CuZn2AlTe4 (I-42m) by an optimally tuned hybrid (PBE-based, with a spin-orbit correction) => calculated energy difference ΔEg between the smallest direct and fundamental band gaps using the optimally tuned (OT) hybrid 0.00 eV
Ag2CuVTe4 (P-42m, tetragonal) by an optimally tuned hybrid (PBE-based, with a spin-orbit correction) => calculated energy difference ΔEg between the smallest direct and fundamental band gaps using the optimally tuned (OT) hybrid 0.31 eV
Ca3Al2N4 (C2/c) by an optimally tuned hybrid (PBE-based) => calculated energy difference ΔEg between the smallest direct and fundamental band gaps using the optimally tuned (OT) hybrid 0.00 eV, tuned percentage of short-range HF exchange 21.9 %, spread of the WF selected for tuning 1.65 Å²
Ag3PSe4 (Pmn21) by an optimally tuned hybrid (PBE-based, with a spin-orbit correction) => calculated energy difference ΔEg between the smallest direct and fundamental band gaps using the optimally tuned (OT) hybrid 0.11 eV